Simulation summary

cleavage by HF<sub>2</sub>⁻ with NH<sub>4</sub>⁺ of the Si–N bond of Si(OSiH<sub>3</sub>)<sub>3</sub>–NHSiH<sub>3</sub>, a silicon oxynitride cluster, in aqueous medium, explicit solvation by 3 extra waters, 1 molar etchant in preassociated form, associative channel by ωB97M-V/C-PCM//B3LYP-D4 (remark: this method missed its lab check; ωB97M-V's Si-N barriers are far below those from measured etch rates) → ΔG‡(25 °C, largest rise from reactants or any earlier minimum) 61.3 kJ mol⁻¹, lg(k/s⁻¹) per bond from Eyring theory at 25 °C and c(preassociated etchant) = 1 mol/L 2.0
hydrolysis of the Si-O bond of a Si(CH<sub>2</sub>Cl)(CH<sub>3</sub>)<sub>2</sub>-OSiH<sub>3</sub> model cluster (silylated oxide or low-k film) under acidic attack by H<sub>3</sub>O⁺ in aqueous solution, 3 additional explicit water molecules, 1 M etchant, direct pathway without adduct formation by PBE0-D3(BJ)/SMD//B3LYP-D4 (remark: this method missed its lab check; probably too high, as the hydronium must stay beside the bond) → ΔG‡(25 °C, largest rise from reactants or any earlier minimum) 101.2 kJ mol⁻¹, decadic logarithm of the Eyring–Polanyi rate per bond in s⁻¹ at 25 °C with etchant at 1 mol dm⁻³ -4.9